Computed values

## the aqueous conversion of [In(C2H3N3)2(OH)(H2O)3]²⁺ (octahedral, singlet, ligand bound by 2 ring N, protonated at ring N ×2) to [In(C2H2N3)(C2H3N3)(H2O)4]²⁺ (octahedral, singlet, ligand bound by 2 ring N, protonated at ring N), balanced by liquid water; ligand, in any protonation state: 1,2,4-triazole
r2SCAN-D4/SMD//B3LYP-D4 with no outer waters results
remark: not checked against measurements
standard Gibbs energy difference (products − reactants) at 25 °C: 6.6 kJ/mol

## aqueous conversion of [ReO3(C6H5O2)(H2O)] (distorted octahedral, singlet, ligand bound by 1 phenolic O and 1 phenolic OH, protonated at coordinated phenolic O) to [ReO3(C6H5O2)] (trigonal bipyramidal, singlet, ligand bound by 1 phenolic O and 1 phenolic OH, protonated at coordinated phenolic O), balanced by liquid water; ligand, in any protonation state: catecholate
ωB97M-V/SMD//B3LYP-D4 with no outer waters results
remark: not checked against measurements
standard Gibbs energy difference (products − reactants) at 25 °C: -7.3 kJ/mol